Simulation summary

When Li3YBi2 in P-3m1 is calculated with r2SCAN, the volume is 22.7 Å³/atom.
We ran r2SCAN+rVV10 on Hg₂AgCsI₆ in P2₁ and found that its calculated band gap is 1.57 eV.